Calculated properties

Compound & System & Functional & Minimum Zn-Al distance [angstrom] & Minimum Zn-Ru distance [angstrom] & Zinc solute charge by Bader partitioning [e] & Extra boundary-normal displacement of the grains compared with the clean boundary (positive = expansion) [angstrom] \\
\hline
Zn-substituted Σ5 (310)[001] STGB (Ru site) of CsCl-type RuAl & 1.18 solute atoms/nm² & r²SCAN & 2.39 & 2.50 & -0.02 & 0.01 \\